According to DFT-PBEsol, the (010) facet of magnesium indium antimonide MgIn2Sb (Cm) (thickness t = 10.3 Å) has a mean NN distance of 3.028 Å, a film thickness (nucleus to nucleus) of 8.827 Å and a shortest interatomic distance d_min of 2.883 Å. According to DFT-PBE, the (010) facet of TiO2 (titanium dioxide) (Pnma) (thickness t = 7.5 Å) has a mean NN distance of 1.826 Å, a film thickness (nucleus to nucleus) of 6.082 Å and a shortest interatomic distance d_min of 1.820 Å. According to DFT-PBE, the (010) ordered NiGe0.5Si0.5 surface (Pmn21) (thickness t = 16.0 Å) has a mean NN distance of 2.327 Å, a film thickness (nucleus to nucleus) of 15.20 Å and a shortest interatomic distance d_min of 2.265 Å. At the DFT-PBEsol level, the (100) ordered Hf0.5Ti0.5O2 surface (C2) (thickness t = 7.3 Å) shows a mean NN distance of 1.874 Å, a film thickness (nucleus to nucleus) of 6.670 Å and a shortest interatomic distance d_min of 1.789 Å.